{"compound": "tetragonal titanium trialuminide (112)/monoclinic tantalum pentoxide (100)", "method": "r²SCAN+rVV10", "d_min (film–substrate) [angstrom]": 1.88, "interface dipole potential step ΔV [eV]": -0.255}